crystal & system & theory & remark & result \\
\hline
gaseous TeO2 & name: tellurium dioxide & B2GP-PLYP-D3(BJ)//ωB97X-D3(BJ) & not checked against measurements & ionisation energy (vertical) 11.21 eV; adiabatic IP 10.89 eV; EA_v 1.85 eV; vertical detachment energy of the anion 2.06 eV \\
gaseous ZrCl3(StBu) & name: (tert-butanethiolato)trichlorozirconium & ωB97M-V//ωB97X-D3(BJ) & not checked against measurements & ionisation energy (vertical) 9.36 eV; adiabatic IP 8.90 eV; EA_v 1.25 eV; electron affinity (adiabatic) 1.66 eV; vertical detachment energy of the anion 1.94 eV \\
gaseous Zn(dmae) & name: (2-dimethylaminoethoxo)zinc & r2SCAN-D4//ωB97X-D3(BJ) & not checked against measurements & ionisation energy (vertical) 7.01 eV; EA_v 0.64 eV; adiabatic electron affinity (AEA) for forming the rearranged anion 1.15 eV; vertical detachment energy of the rearranged negative ion 1.99 eV \\
gaseous SnMeI & name: iodo(methyl)tin & r2SCAN-D4//ωB97X-D3(BJ) & not checked against measurements & ionisation energy (vertical) 8.24 eV; adiabatic IP 8.09 eV; electron affinity (adiabatic) 1.47 eV \\
gaseous SbMe & name: methylantimony & r2SCAN-D4//ωB97X-D3(BJ) & not checked against measurements & ionisation energy (vertical) 8.14 eV; adiabatic IP 8.08 eV; EA_v 0.88 eV; electron affinity (adiabatic) 0.95 eV; vertical detachment energy of the anion 0.93 eV \\
gaseous AlBr3(OMe2) & name: tribromo(dimethyl ether)aluminium & r2SCAN-D4//ωB97X-D3(BJ) & not checked against measurements & ionisation energy (vertical) 9.32 eV; adiabatic IP 9.15 eV; adiabatic electron affinity (anion is a weakly bound complex of fragments) 0.54 eV; vertical photodetachment energy of the anion (loosely associated fragments) 2.89 eV \\
gaseous AsH2Br & name: bromoarsine & CCSD(T)//ωB97X-D3(BJ) & - & ionisation energy (vertical) 9.98 eV \\
gaseous CHF2CF2 & name: 1,1,2,2-tetrafluoroethyl radical & r2SCAN-D4//ωB97X-D3(BJ) & not checked against measurements & ionisation energy (vertical) 10.19 eV; EA_v 0.26 eV; vertical detachment energy of the anion 2.28 eV \\
gaseous HfMeF3 & name: trifluoro(methyl)hafnium & PBE0-D3(BJ)//ωB97X-D3(BJ) & not checked against measurements & ionisation energy (vertical) 10.90 eV; adiabatic IP 9.93 eV; electron affinity (adiabatic) 0.11 eV; vertical detachment energy of the anion 1.56 eV \\
gaseous AlHPh & name: hydrido(phenyl)aluminium & ωB97M-V//ωB97X-D3(BJ) & not checked against measurements & ionisation energy (vertical) 7.17 eV; adiabatic IP 6.32 eV; EA_v 0.84 eV; electron affinity (adiabatic) 1.28 eV; vertical detachment energy of the anion 1.57 eV \\
gaseous Ta(NEt2) & name: (diethylamido)tantalum & r2SCAN-D4//ωB97X-D3(BJ) & not checked against measurements; not a one-electron transition, so may not be a spectrum's first strong band & ionisation energy (vertical) 6.33 eV \\
gaseous InCl2(NH3) & name: amminedichloroindium & PBE0-D3(BJ)//ωB97X-D3(BJ) & not checked against measurements & ionisation energy (vertical) 8.09 eV; adiabatic IP 6.99 eV; EA_v 1.82 eV; electron affinity (adiabatic) 2.62 eV; vertical detachment energy of the anion 3.35 eV \\